Calculated properties

Q: What does PBE0-1/3 give for Ir8Te5S7 (space group P1, no. 1) (-2.4% equibiaxial strain in (001))?
A: The onset of strong absorption (10 per μm) is 2.302 eV, the reflectance at 589 nm is 41.23 %, the refractive index at 589 nm is 4.581, the extinction coefficient at 589 nm is 0.173, the refractive index at 193 nm is 2.238 and the extinction coefficient at 193 nm is 2.446.